crystal	case	method	remark	vacuum level offset ΔE_vac (positive polar face minus negative polar face) [eV]
a free-standing (001) film of 6 cation layers cut from polar orthorhombic (Pca21) HfO2	polar axis c, with 3 H2O taken up on each face per 26 Å² cell, faces named by its polarization as cut	PBEsol on r2SCAN+rVV10 geometries	not checked against measurements; the film left that phase as it relaxed, and what it became depends on the search; some molecules are loosely bound and turn easily; sensitive to the arrangement of H	0.86
a free-standing (101) film of 8 cation layers cut from polar orthorhombic (Pca21) Hf0.5Zr0.5O2	polar axis c, Hf and Zr in alternate planes, with 1 × (O replaced by NH) on each face per 37 Å² cell	HSE06 on r2SCAN+rVV10 geometries	not checked against measurements; it may have no barrier to the lower form; sensitive to the arrangement of H; only metastable	-1.69